Simulation summary

CrCoSi (Pnma), (001) surface, ending in Cr over Si, from the bulk band edges by HSE06 -> ionization energy 4.14 eV
RuGa2 (Fddd), (111) surface, ending in Ga over Ga and Ru, from the bulk band edges by r2SCAN -> ionization energy 4.15 eV
(110) zirconium triselenide surface (Cmcm), Se termination above Se and Zr, from the bulk band edges by HSE06 -> ionization energy 5.41 eV
(010) Cu$_{2}$Fe$_{2}$Ge$_{4}$O$_{13}$ surface (P2$_{1}$/m), half a plane of Cu termination above Fe, 4 O, Ge$_{4}$O$_{5}$, 4 O, Fe, 2 Cu and Fe, from the bulk band edges by HSE06 -> ionization energy 8.64 eV
(10-1) barium calcium carbonate surface (P2$_{1}$/m), O termination above BaCO, from the bulk band edges by HSE06 -> ionization energy 6.71 eV
(100) Ge$_{2}$MoO$_{6}$ surface (C2/c), half a plane of O termination above Ge, half a plane of O and O, from the bulk band edges by r2SCAN+U -> ionization energy 6.83 eV
YCuOTe (P4/nmm), (102) surface, ending in CuO over Te, from the bulk band edges by HSE06 -> ionization energy 4.57 eV
(010) Cu$_{2}$ZnGeTeS$_{3}$ surface (Cm), ZnGeTeS termination above Cu, from the bulk band edges by r2SCAN -> ionization energy 5.39 eV
(01-120) CdGa$_{4}$P$_{4}$S surface (R3m), S termination above CdGa$_{4}$P$_{4}$, from the bulk band edges by r2SCAN -> ionization energy 5.64 eV
(110) tetragonal aluminium sulfide surface, half a plane of Al termination above Al$_{3}$S$_{6}$, from the bulk band edges by r2SCAN -> ionization energy 6.22 eV
(001) MgCuAs surface (P4/nmm), Mg termination above As, from the bulk band edges by HSE06 -> ionization energy 3.32 eV
(110) wurtzite-derived Zn$_{2}$PN$_{3}$ surface, half a plane of Zn termination above N, from the bulk band edges by r2SCAN -> ionization energy 5.92 eV
Ba2SrTeO6 (R-3), (01-12) surface, ending in 2 O over SrTe, from the bulk band edges by r2SCAN -> ionization energy 5.22 eV
(001) SrCaSn surface (Pnma), Sr termination above Sn, from the bulk band edges by r2SCAN -> ionization energy 2.63 eV
PtS (P42/mmc), (001) surface, ending in half a plane of Pt over S, from the bulk band edges by HSE06 -> ionization energy 6.48 eV
(001) Ag$_{2}$MgGeO$_{4}$ surface (I-4), half a plane of AgMg termination above 2 O, from the bulk band edges by r2SCAN -> ionization energy 6.30 eV